{"formula": "wurtzite GaN", "sg": "P6₃mc", "case": "(Fe_Ga–As_N) defect complex, charge +2, spin 5/2, about Cs symmetry, nucleus: Ga with 4 N at 1.93 to 1.96 Å, 3.27 Å from the atom with the most spin, mean of 4 alike", "xc": "DD-PBE0 on HSE06 geometries", "remark": "a state with opposed spins is lower; not HSE06's ground state", "CQ(⁶⁹Ga) [MHz]": -8.14, "net spin within the atom's Voronoi cell [electrons]": 0.011}
{"formula": "RuO₄ adsorbed on the Al-terminated RuAl(100) surface pre-covered by 16.7 H nm⁻²", "case": "in-plane cell area 1.07 nm²", "xc": "RPBE//rev-vdW-DF2", "remark": "the same calculation in rev-vdW-DF2 missed its lab check on clean surfaces; the surface itself rearranges; the layer rearranges into a higher form than its reference, and a lower one may exist", "binding energy to the surface (negative if bound) [eV]": -5.32, "adsorption energy penalty vs. the clean surface (positive = weaker binding) [eV]": 0.91}
{"formula": "CHCHCCH(O)CH₂CH₂CCH(ads) → CHCHCCH(O)CH₂CH₂CC(ads) + H(ads) on the Rh(100) surface", "xc": "rev-vdW-DF2", "r(C···H) of the scissile bond in the transition structure [angstrom]": 1.52, "modulus of the imaginary harmonic frequency of the transition structure on a rigid slab [cm⁻¹]": 801, "net Bader charge of the adsorbate at the transition state [e]": -1.13, "ZPE difference between transition state and initial state [eV]": -0.15}
{"formula": "clean c-TaN(100) with a distorted structure", "case": "N atom (bonded to 2 C and Hf) of intact adsorbed Hf(NMe2)4, adsorption density 0.65 nm⁻²", "xc": "r²SCAN ΔSCF on r²SCAN+rVV10 geometries", "remark": "its lab check passed, but had no case like this; the thin slab distorts; the surface is metastable, as it has a lower form; the slab is probably too thin, so it may be 0.4 eV off; the hole is probably overscreened in this small cell; a charge-transfer final state, so the main line may lie higher", "binding energy of the N 1s photoemission line (zero at the Fermi level, calibrated using one measured line) [eV]": 399.19, "N 1s binding energy shift relative to the substrate peak [eV]": 0.77, "N 1s core-level shift from the substrate line (final-state part only) [eV]": 1.70}
{"formula": "clean Ru(0001)", "case": "surface Ru atom (bonded to 9 Ru, and to 2 C of the adsorbate; level with the adsorbate-free surface's top heavy atom) beside intact adsorbed HfCp2Me2, adsorption density 0.99 nm⁻²", "xc": "RPBE ΔSCF on r²SCAN+rVV10 geometries", "remark": "its lab check passed, but had no case like this; partly dissociated, with a bond stretched by over 18%", "binding energy of the Ru 3d5/2 photoemission line (zero at the Fermi level, calibrated using one measured line) [eV]": 279.78, "Ru 3d5/2 binding energy shift relative to the substrate peak [eV]": -0.21}
{"formula": "non-crystalline GeSe₂", "case": "reaction Ge-Se + H2O → Ge-OH + H-Se of one molecule with one Ge-Se bond, scission of a representative 2.4 Å bond, with 4 Se around the attacked germanium and 2 Ge subtending 101° at the leaving selenium", "xc": "r²SCAN on r²SCAN+rVV10 geometries", "remark": "barely checked against measurements; a learned potential made the glass; probably about 0.2 eV too low, to judge by coupled cluster on molecules; the highest of 2 saddles", "transition state energy ETS (referenced to the free gas and pristine glass) [eV]": 1.20, "energy barrier relative to the most stable pre-reaction complex at the bond [eV]": 1.43}
{"formula": "non-crystalline TiO₂", "case": "reaction Ti-O + CH3OH → Ti-OCH3 + H-O of one molecule with one Ti-O bond, single typical site: bond length 1.95 Å, Ti under attack with 6 O neighbors, departing O with 3 Ti neighbors and angles to the bond of 107° and 135°", "xc": "r²SCAN on r²SCAN+rVV10 geometries", "remark": "the same calculation in r2SCAN+rVV10 missed its lab check on reaction energies; a learned potential made the glass; other bonds change too; the search is unsure in glasses with a metal; the attacked bond doesn't fully break", "energy of reaction from the separated gas molecule and glass, negative when energetically favored [eV]": 3.04}
{"formula": "monoclinic Ga₂O₃", "case": "Sr_Ga, octahedral Ga site, -1 charge state", "xc": "DFT-HSE06", "minimum principal value of the onsite force-constant tensor Φii of the strontium atom [eV/Å²]": 11.0, "on-site force constant of Sr along the intermediate principal axis [eV/Å²]": 16.1, "on-site spring constant k_max of strontium in the direction of greatest stiffness [eV/Å²]": 19.2}